We ran rev-vdW-DF2 on SiF2* → SiF* + F* on the Si-terminated tetragonal MoSi2(112) surface (remark: not checked against measurements; the surface itself rearranges) and found that its ΔEr (each adsorbed species calculated separately) is -0.12 eV.
When the reaction Ru(acac)3* → Ru(acac)2* + acac* on Ru/Si-terminated CsCl-type RuSi(110) (acac: acetylacetonate) is calculated with rev-vdW-DF2 (remark: this method puts whole depositions too far uphill), the ΔEr (each adsorbed species calculated separately) is -1.48 eV.
We ran PBE0-D3(BJ) on r2SCAN+rVV10 geometries on the reaction Si-O + H2O → Si-OH + H-O of one molecule with one Si-O bond in Si27C18O45H54 model of porous organosilicate glass (SiCOH) with two methyls for every three silicon atoms (for one 1.61 Å Si–O bond chosen for its low-energy transition state, attacked Si coordinated by 4 O, leaving O by 2 Si, Si–O–Si angle 133°) (remark: the same calculation in r2SCAN+rVV10 missed its lab check on reaction energies; the glass is a bond-switching model) and found that its reaction energy ΔE referenced to the isolated molecule and the bare glass, negative if favorable is -0.16 eV.
We ran r2SCAN+rVV10 on the reaction O-H* + ZrCl4 → O-ZrCl3* + HCl (first ligand exchange) on (010)-oriented β-Ga2O3 with a hydroxylated surface, 5.8 terminal and 5.8 bridge-bonded OH per nm² (1.37 nm² simulation cell) (remark: not checked against measurements; other bonds change too) and found that its reaction energy from separated reactants to separated products is -1.47 eV, its product-complex energy relative to the separated reactants (products adsorbed, not yet desorbed) is -1.94 eV and its desorption energy E_des (gaseous product) is 0.47 eV.
When the reaction Sc(CH3C(CH2)CH3)I2* → ScI2* + CH3C(CH2)CH3* on Al/Sc-terminated Al3Sc(111) is calculated with rev-vdW-DF2 (remark: this method puts whole depositions too far uphill), the ΔEr (each adsorbed species calculated separately) is 0.42 eV.
We ran rev-vdW-DF2//r2SCAN+rVV10 on the reaction O-H* + O-Zr(NEtMe)3* → (O)2Zr(NEtMe)2* + HNEtMe (later ligand exchange; following O-H* + Zr(NEtMe)4 → O-Zr(NEtMe)3* + HNEtMe; the grafted Zr is bonded to one O and one OH of the surface) on amorphous InGaZnO4 with 6.9 OH per nm² (1.16 nm² cell) (remark: not checked against measurements; may be largely strain; one patch of a glass that a learned potential made; other bonds change too) and found that its energy of reaction to the separated products is -0.21 eV, its reaction energy to the adsorbed products, before desorption is -1.10 eV and its desorption energy E_des (gaseous product) is 0.88 eV.
We ran rev-vdW-DF2//r2SCAN+rVV10 on the reaction HfI4 → HfI4* (between the inhibitors) at a full inhibitor layer of bis(dimethylamino)dimethylsilane (bound by SiMe2(NMe2)2 → SiC6H17N2* + ½ H2; 1.9 per nm²) on bare ruthenium(0001) (1.57 nm² periodic slab model) (remark: not checked against measurements; the inhibitors move aside, over an unknown barrier) and found that its E(adsorbed products) − E(separated reactants) is -2.20 eV.
We ran HSE06-D3(BJ)//r2SCAN+rVV10 on the reaction MoCl5 → MoCl4* + Cl* at a full inhibitor layer of (dimethylamino)dimethyl(octyl)silane (bound by SiMe2(nOct)(NMe2) + H* → SiC10H23* + C2H7N; 2.7 per nm²), less one molecule per cell, on a-Al2O3 slab with 7.2 surface OH per nm² (1.11 nm² periodic slab model) (remark: not checked against measurements; energies may be too low, as the slab itself rearranged; in the adsorbed product the ligand only bridges to the surface; one patch of a glass that a learned potential made; the slab has a lower form) and found that its E(adsorbed products) − E(separated reactants) is -1.21 eV.
We ran rev-vdW-DF2//r2SCAN+rVV10 on the reaction Mo(cht)(CO)3 → Mo(cht)(CO)3* (between the inhibitors; Mo(cht)(CO)3 = tricarbonyl(cycloheptatriene)molybdenum) at a full inhibitor layer of ethanol (bound by EtOH → C2H5O* + ½ H2; 5.9 per nm²) on bare molybdenum(110) (1.54 nm² periodic slab model) (remark: not checked against measurements; the inhibitors move aside, over an unknown barrier) and found that its E(adsorbed products) − E(separated reactants) is -2.15 eV.
We ran r2SCAN+rVV10//rev-vdW-DF2 on the reaction Si2* → 2 Si* on Si-terminated CoSi2(111) (remark: not checked against measurements) and found that its ΔEr (each adsorbed species calculated separately) is -0.39 eV.
We ran HSE06-D3(BJ)//r2SCAN+rVV10 on the reaction [C2H3O2]* + Ru(C6H6)(chd) → [C2H3O2]Ru(C6H6)* + chd (Ru(C6H6)(chd) = (benzene)(1,3-cyclohexadiene)ruthenium) at a full inhibitor layer of acetic acid (bound by AcOH + OH* → C2H3O2* + H2O; 3.4 per nm²), less one molecule per cell, on amorphous SiO2 with 4.1 OH per nm² (1.45 nm² cell) (remark: not checked against measurements; one patch of a glass that a learned potential made; other bonds change too; the slab has a lower form) and found that its reaction energy from the separated reactants to the separated products is 0.54 eV.
We ran optB88-vdW//rev-vdW-DF2 on the surface reaction CCHCH2CHCCHCH2CO* + O* ⟶ CCHCH2CHCCCH2CO* + OH* on the Ir(111) slab (remark: not checked against measurements) and found that its ΔEr (each adsorbed species calculated separately) is 0.23 eV.
We ran optB88-vdW//rev-vdW-DF2 on the reaction NbCp2* → Nb(Cp)* + (Cp)* on Si-terminated NbSi2(10-12) (remark: this method puts whole depositions too far uphill) and found that its ΔEr (each adsorbed species calculated separately) is -1.13 eV.
We ran r2SCAN+rVV10//rev-vdW-DF2 on the reaction Rh(EtCp)(chd)* → Rh(cyclo[C(CHCH3)CHCHCHCH])(chd)* + H* on Rh(211) (chd: 1,3-cyclohexadiene) (remark: this method puts whole depositions too far uphill; the slab's lower magnetic state isn't used) and found that its ΔEr (each adsorbed species calculated separately) is -1.49 eV.
We ran optB88-vdW//rev-vdW-DF2 on the reaction SiF2N(CH3)2* → SiFN(CH3)2* + F* on Si-terminated C54-TiSi2(111) (remark: not checked against measurements) and found that its ΔEr (each adsorbed species calculated separately) is 0.84 eV.
When the reaction Ta(NH)Cl* → Ta(HCl)N* on N-terminated ε-TaN(10-11) is calculated with rev-vdW-DF2 (remark: this method puts whole depositions too far uphill), the ΔEr (each adsorbed species calculated separately) is 2.36 eV.